Computed values

We ran ωB97M-V//r2SCAN+rVV10 on MeOH adsorbed on amorphous Al2O3 with 7.2 OH per nm² (undissociated, 0.90 molecules/nm²) (remark: not checked against measurements; one small patch, and a learned potential made the glass; the surface is metastable, as it has a lower form) and found that its E_ad (negative values indicate attraction to the surface) is -1.10 eV.